First-principles data

α-cristobalite SiO2(101) with 4.9 Si-H per nm², etch step (*O)3SiH + HF(g) + NH3(g) → (*O)2SiHF + *OH + NH3(g) (HF breaking the Si-O back bond, with NH3 as the proton's relay), 1.63 nm² cell by r2SCAN+rVV10 (remark: this method missed its lab check on barriers; a better way to the gas may need less; a higher saddle may lie on the way; the saddle covers only a later part of the step) -> largest forward energy span between any two states of the reaction profile, including desorption 1.00 eV
amorphous InGaZnO4 quenched at 270 K/ps, O atom (bonded to 3 In and 1 Zn; 3.60 Å from the defect) at interstitial H (charge -1; as a hydroxyl; nearest metals In at 2.6 Å, In at 2.7 Å, Ga at 2.8 Å, In at 2.8 Å and In at 3.0 Å) by r2SCAN (remark: not checked against measurements; a learned potential made the glass; metals trap two of the electrons, and in HSE06 such forms are almost never as stable as charge +1; includes a lasting rearrangement of the glass; without the cell's charged background, about 0.2 eV higher per unit of positive charge; with the core hole its sign may differ) -> O 1s XPS binding energy shift (initial-state approximation) referenced to the mean of all O sites in the defect-free film 0.36 eV, initial-state O 1s core-level binding energy shift relative to the same atom in the defect-free structure 0.23 eV
CH3CH(CH3)C(CH3)CH3(ads) → CH3C(CH3)C(CH3)CH3(ads) + H(ads) on the Ru(10-15) surface by harmonic transition-state theory on optB88-vdW//rev-vdW-DF2 (remark: the same calculation in rev-vdW-DF2 missed its lab check on barriers) -> base-10 logarithm of the forward reaction rate constant in s⁻¹ at 200 °C 13.0, base-10 logarithm of the forward reaction rate constant in s⁻¹ at 300 °C 13.1, base-10 logarithm of the forward reaction rate constant in s⁻¹ at 400 °C 13.1, log10 of the reverse reaction rate per site in s⁻¹ at unit coverages and 300 °C 5.6